First-principles data

Zr4CN (I41md); r²SCAN; formation energy -1.04 eV per atom
Ti2VO4 (C2/c); r2SCAN+U; largest atomic moment 2.12 μB; magnetisation 0.00 T
(31-2) Fe3Pd8 surface (C2/m, no. 12); r²SCAN; surface energy 1.59 J/m²
MnPd2Ag (I4/mmm, no. 139); r²SCAN; bulk modulus 140 GPa
Sc2CoGeSi (C2/m, no. 12); r²SCAN (remark: the magnetic order is undecided); largest atomic moment 0.74 μB; magnetisation 0.00 T; size of the spin polarisation at Fermi level 0.00 %; lead of parallel spins over the best other order -1 meV per magnetic atom
(10-1) CuS2Br6 surface (P-1, no. 2); r2SCAN+rVV10; surface energy 0.21 J/m²
HgIn4Te3 (I4/mcm); r2SCAN+rVV10; volume 28.4 Å³ per atom
Sc4SbS2 (Cmcm, no. 63); r²SCAN; bulk modulus 91 GPa
Y5Ge2Te2 (Cmce, no. 64); r2SCAN+rVV10 (remark: the magnetic order is undecided); net magnetic moment 0.06 μB per atom
Ba4PbBi3O12 (P-1, no. 2); r²SCAN; spin polarisation of the current, negative for the minority spin 0.00 %; lowest plasma frequency of any direction 2.40 eV; highest plasma frequency of any direction 2.54 eV; resistivity times mean free path 45.9 10⁻¹⁶ Ω m²; resistivity times mean free path, along the best axis 45.0 10⁻¹⁶ Ω m²; resistivity times mean free path, along the worst axis 46.7 10⁻¹⁶ Ω m²
(001) LaPr3Ga4O12 surface (Pm, no. 6); r²SCAN; surface energy 1.41 J/m²
BaZnO2 (P3121); HSEsol; electronic permittivity 3.65; lowest optical vibration at Γ 75 cm⁻¹; highest vibration at Γ, with the longitudinal shift 653 cm⁻¹
Hf4InC2 (Cmcm, no. 63); r²SCAN; plasma energy in r2SCAN 3.59 eV; resistivity at 300 K of a square wire 8 nm wide in r2SCAN 31.1 μΩ cm; phonon-limited resistivity at 77 K by Ziman's formula in r2SCAN 5.45 μΩ cm; Drude lifetime of the electrons at 300 K in r2SCAN 10.4 fs; rise of the phonon-limited resistivity with temperature at 300 K in r2SCAN 0.397 % per K; ratio of the highest to the lowest resistivity by direction in r2SCAN 2.47
Dy5Sb2 (Cmcm), (131) surface; r2SCAN+rVV10; surface energy 1.19 J/m²
W3MoS8 (P-6m2, no. 187); r2SCAN+rVV10; shear modulus 42 GPa; Young's modulus 103 GPa
Pt5B2 (C2/c, no. 15); r2SCAN, from the optical spectrum; plasma energy of the free electrons 3.65 eV